Computed values

r2SCAN predicts that Ta2AuC (P63/mmc) has a volume per atom of 15 Å³ per atom.

r2SCAN+rVV10 predicts that I2LaSe4Sr2Y2 (P-3m1) has a volume per atom of 30 Å³ per atom.

PBEsol gives Nb6PbTaZr2 (P4/mmm) a volume per atom of 19 Å³ per atom.

rev-vdW-DF2 gives NF3 (I-43m) a volume per atom of 18 Å³ per atom.

r2SCAN gives AgCdGaTeSe2 (C2221) a volume per atom of 28 Å³ per atom.

r2SCAN+rVV10 predicts that CaSn3Te4 (R3m) has a volume per atom of 32 Å³ per atom.

rev-vdW-DF2 gives Bi2AsTe2SI3 (P3m1) a volume per atom of 34 Å³ per atom.

r2SCAN predicts that Ni7Pt (Fm-3m) has a volume per atom of 11 Å³ per atom.